* Hf₂ZrS₆, sheet, +2% biaxial strain in its plane: HSE06@PBE calculated smallest direct gap 2.476 eV
* CFTSe in Fmm2, -0.8% biaxial strain in the (100) plane: GGA-PBE calculated VBM–CBM gap 0.00 eV [experiment: Cu2FeSnSe4 (stannite, I-42m): optical gap 1.05 eV (approximate, film grown at 350 C, UV-visible spectrophotometry)]
* gallium antimonide in F4̄3m, on the lattice of InSb: DFT-LDA average nearest-neighbor distance 2.798 Å, Ga-site bond length averaged over the 4 nearest neighbours 2.798 Å
* molybdenum phosphide in P6₃/mmc: MACE-MPA-0 (machine-learned potential) enthalpy of formation -0.09 eV atom⁻¹